Crystal	Case	Functional	Remark	Result
non-crystalline Al2O3 with 7.2 surface OH groups per square nanometer	reaction [C4H12NSi]* + Mo(MeCp)(CO)2(NO) → [C4H12NSi]Mo(MeCp)(CO)(NO)* + CO (Mo(MeCp)(CO)2(NO) = dicarbonyl(methylcyclopentadienyl)(nitrosyl)molybdenum) at a full inhibitor layer of bis(dimethylamino)dimethylsilane (bound by SiMe2(NMe2)2 + H* → SiC4H12N* + C2H7N; 1.8 per nm²), less one molecule per cell,, in-plane cell area 1.11 nm²	rev-vdW-DF2//r2SCAN+rVV10	not checked against measurements; an unconfirmed saddle; one patch of a glass that a learned potential made; the slab has a lower form	transition-state energy (relative to the separated reactants) 1.20 eV; activation barrier (from the adsorbed state) 2.08 eV
amorphous SiO2 with 4.1 OH per nm²	reaction O-[C3H9Si]* + Ru(EtCp)2 → O-Ru(EtCp)* + [C3H9Si]EtCp (Ru(EtCp)2 = bis(ethylcyclopentadienyl)ruthenium) at a full inhibitor layer of (diethylamino)trimethylsilane (bound by SiMe3(NEt2) + H* → SiC3H9* + C4H11N; 2.8 per nm²), 1.45 nm² cell	rev-vdW-DF2//r2SCAN+rVV10	not checked against measurements; a structure isn't fully relaxed; from a constrained structure, not a true saddle; one patch of a glass that a learned potential made; the slab has a lower form	transition-state energy (relative to the separated reactants) 2.26 eV; activation barrier (from the adsorbed state) 2.79 eV
pristine Cu(111)	reaction [C4H9S]* + Ru(EtCp)2 → EtCp* + [C4H9S]Ru(EtCp) (Ru(EtCp)2 = bis(ethylcyclopentadienyl)ruthenium) at a full inhibitor layer of butanethiol (bound by BuSH → C4H9S* + ½ H2; 6.1 per nm²), less one molecule per cell,, in-plane cell area 1.48 nm²	optB88-vdW//r2SCAN+rVV10	not checked against measurements; a higher saddle may lie on the way; an inhibitor lifts off the surface, over an unknown barrier; an unconfirmed saddle; includes a rearrangement of the surface; the top may be a constrained point on the way into the layer	transition-state energy (relative to the separated reactants) 1.82 eV; activation barrier (from the adsorbed state) 2.84 eV
pristine W(110)	reaction Mo(MeCp)(CO)2(NO) → O* + C8H7MoNO2* (Mo(MeCp)(CO)2(NO) = dicarbonyl(methylcyclopentadienyl)(nitrosyl)molybdenum) at a full inhibitor layer of aniline (bound by aniline → C6H6N* + ½ H2; 2.0 per nm²), less one molecule per cell,, in-plane cell area 1.48 nm²	optB88-vdW//r2SCAN+rVV10	not checked against measurements	transition-state energy (relative to the separated reactants) -5.01 eV; activation barrier (from the adsorbed state) 0.43 eV; reaction energy (from the separated reactants to the adsorbed products) -8.32 eV
bare (100) face of TiN	reaction [C6H5S]* + Ru(tmm)(CO)3 → [C6H5S]Ru(tmm)(CO)2* + CO (Ru(tmm)(CO)3 = tricarbonyl(trimethylenemethane)ruthenium) at a full inhibitor layer of benzenethiol (bound by PhSH → C6H5S* + ½ H2; 2.8 per nm²), in-plane cell area 1.78 nm²	r2SCAN+rVV10	not checked against measurements; a higher saddle may lie on the way; a spectator ligand has slipped on or left its metal; an unconfirmed saddle	transition-state energy (relative to the separated reactants) 0.98 eV
a-Si3N4 slab terminated by NH2 (4.3 nm⁻²) and NH (4.3 nm⁻²)	reaction N-H* + Ru(tmm)(CO)3 → N-Ru(CO)3(tmm·H)* (Ru(tmm)(CO)3 = tricarbonyl(trimethylenemethane)ruthenium) at a full inhibitor layer of methanesulfonic acid (bound by MeSO3H + NH2* → CH3SO3* + NH3; 3.4 per nm²), in-plane cell area 1.16 nm²	optB88-vdW//r2SCAN+rVV10	not checked against measurements; a higher saddle may lie on the way; from a constrained structure, not a true saddle; its edge-sharing tetrahedra may be unusually reactive; one patch of a glass that a learned potential made; the slab has a lower form; the true top may be higher	transition-state energy (relative to the separated reactants) 2.14 eV; activation barrier (from the adsorbed state) 2.95 eV; shift of the transition-state energy by the inhibitor (inhibited less uninhibited surface, each at its best site) 2.01 eV
pristine Ru(0001)	reaction [C5H14NSi]* + SiH2(NEt2)2 → NEt2* + [C5H14NSi]SiH2(NEt2)* (SiH2(NEt2)2 = bis(diethylamino)silane) at a full inhibitor layer of (dimethylamino)trimethylsilane (bound by SiMe3(NMe2) → SiC5H14N* + ½ H2; 1.9 per nm²), in-plane cell area 1.57 nm²	rev-vdW-DF2//r2SCAN+rVV10	not checked against measurements; from a constrained structure, not a true saddle	transition-state energy (relative to the separated reactants) 2.96 eV; activation barrier (from the adsorbed state) 3.43 eV
amorphous HfO2 with 6.7 OH per nm²	reaction Hf(NMe2)4 → HfC8H24N4(H)* (in which the surface's O-H bond parts, with what it took from the surface in brackets; Hf(NMe2)4 = tetrakis(dimethylamido)hafnium) at a full inhibitor layer of trimethoxy(phenyl)silane (bound by SiPh(OMe)3 + H* → SiC8H11O2* + CH4O; 2.5 per nm²), less one molecule per cell,, 1.19 nm² cell	rev-vdW-DF2//r2SCAN+rVV10	not checked against measurements; one patch of a glass that a learned potential made; the reference layer relaxed to a lower form	transition-state energy (relative to the separated reactants) -0.31 eV; activation barrier (from the adsorbed state) 0.51 eV; shift of the transition-state energy by the inhibitor (inhibited less uninhibited surface, each at its best site) 1.57 eV